compound	symmetry	system	method	result
CuAgIn2Sb2S8	Imm2	-	r2SCAN+D3(BJ)	density of states within about 0.4 eV of the Fermi level 0.284 states/eV per atom; energy of mixing from AgInSbS4 and CuInSbS4 in the Imma structure 5.086 meV/atom
Ti7TaC4	R3m	zirconium replacing tantalum, 1 of 4 replaced	hybrid DFT (HSE06)	density of states within about 0.4 eV of the Fermi level 0.307 states/eV per atom